Relaxed structures from a DFT study of C on O's site next to P on Si's site in SiO2 (P3221)

They can include metastable forms and reference structures, such as a clean host or a free molecule. Learned potentials proposed many of the starting structures, and made any amorphous part.

A periodic cell (CO95PSi47, net moment 1 μB), relaxed in HSE06:
144
Lattice="-12.2981 4.2602 0 -2.4596 -12.7805 0 7.3788 4.2602 10.8321" pbc="T T T"
Si -8.535 -6.266 0.008
Si -1.179 -2.002 0.002
Si -8.549 2.247 0.014
O -4.625 -10.274 0.637
O -2.179 -5.995 0.628
O -9.532 -1.76 0.637
O -4.623 -1.788 0.625
O -12.027 2.55 0.644
O -11.995 -6.002 0.657
O -7.083 -6.028 0.658
O -7.111 2.478 0.69
O -2.159 -11.021 1.136
O -7.082 -2.515 1.149
O -4.627 1.764 1.142
O -9.543 -6.771 1.161
O -4.62 -6.759 1.16
O -2.168 -2.533 1.157
O -12.003 -2.401 1.188
O -9.586 1.747 1.154
Si -3.603 -10.747 1.789
Si -10.992 -6.518 1.811
Si -6.072 -6.522 1.812
Si -1.164 -6.411 1.802
Si -8.531 -2.264 1.801
Si -3.621 -2.262 1.794
Si -11.025 2.049 1.791
Si -6.068 1.988 1.819
O -11.532 -7.9 2.44
O -9.065 -3.635 2.447
O 0.666 -3.602 2.402
O -6.587 -7.902 2.459
O -1.642 -7.747 2.543
O -4.14 -3.626 2.468
O -6.551 0.6 2.474
O -1.661 0.674 2.476
O -3.495 -9.589 2.904
O -1.144 -5.172 2.879
O -3.537 -1.11 2.92
O -10.909 -5.413 2.977
O -5.99 -5.407 2.973
O -8.447 -1.137 2.951
O 1.363 -1.139 2.979
O -5.986 3.111 2.973
Si -7.517 -8.526 3.618
Si -2.592 -8.474 3.626
Si -9.982 -4.26 3.621
Si -5.064 -4.264 3.624
P -0.153 -4.186 3.604
Si -7.508 -0.015 3.619
Si -2.615 0.019 3.596
Si -9.986 4.264 3.615
O -1.139 -3.071 4.106
O -8.433 1.143 4.242
O -8.455 -7.394 4.268
O -3.566 -7.388 4.299
O -10.921 -3.147 4.281
O -6.006 -3.137 4.275
O -3.559 1.136 4.262
O 1.373 1.136 4.262
O -1.67 -9.142 4.764
O -9.021 -4.888 4.754
O -4.116 -4.878 4.776
C 0.838 -4.662 4.819
O -6.603 -0.648 4.795
O -1.691 -0.628 4.751
O -9.044 3.634 4.757
O -4.121 3.637 4.777
Si -8.519 -6.262 5.415
Si -3.602 -6.251 5.441
Si 1.335 -6.247 5.427
Si -6.061 -2.02 5.437
Si -1.156 -2.006 5.372
Si -8.524 2.254 5.405
Si -3.615 2.255 5.422
Si 1.308 2.262 5.415
O -4.591 -1.77 6.048
O 0.29 -1.77 6.012
O 2.765 2.496 6.049
O -7.062 -6.019 6.055
O -2.133 -6.024 6.055
O -9.472 -1.882 6.058
O -7.071 2.502 6.054
O -2.153 2.484 6.054
O -2.153 -2.555 6.51
O 0.332 -6.77 6.605
O -4.599 -6.726 6.613
O -7.013 -2.525 6.633
O 2.773 -2.487 6.569
O -4.615 1.767 6.588
O 0.304 1.771 6.579
O -7.069 6.038 6.578
Si -6.068 -6.5 7.228
Si -1.125 -6.513 7.223
Si -8.488 -2.302 7.244
Si -3.586 -2.278 7.201
Si 1.301 -2.268 7.174
Si -6.075 2.01 7.221
Si -1.149 2.013 7.224
Si 3.77 2.014 7.214
O -1.669 -7.881 7.878
O -8.985 -3.672 7.925
O -4.104 -3.649 7.868
O 0.788 -3.616 7.878
O -6.592 0.634 7.871
O -1.668 0.646 7.894
O 3.257 0.636 7.866
O -4.129 4.896 7.859
O 1.358 -1.115 8.309
O -6.006 -5.382 8.388
O -1.079 -5.386 8.378
O 3.856 -5.413 8.381
O -3.489 -1.154 8.354
O -6.003 3.136 8.374
O -1.086 3.145 8.368
O 3.828 3.142 8.364
Si 2.304 -8.515 9.033
Si -5.05 -4.256 9.026
Si -0.146 -4.247 9.024
Si -7.522 -0.004 9.023
Si -2.599 -0.002 9.039
Si 2.294 -0.002 8.991
Si -5.059 4.269 9.014
Si -0.142 4.268 9.027
O 1.359 1.133 9.649
O 1.374 -7.357 9.651
O -5.969 -3.102 9.664
O -1.089 -3.115 9.673
O 3.833 -3.135 9.675
O -3.561 1.109 9.707
O -5.986 5.408 9.673
O -1.085 5.393 9.689
O -4.137 -4.891 10.197
O 0.782 -4.866 10.189
O -6.58 -0.609 10.187
O -1.671 -0.622 10.201
O 3.207 -0.642 10.158
O -4.112 3.639 10.156
O 0.783 3.629 10.183
O 5.642 3.631 10.226
Si 1.3 -6.25 10.821
Si -6.06 -1.991 10.826
Si 3.745 -2.004 10.817
Si 1.297 2.242 10.817
Si -3.609 2.268 10.83
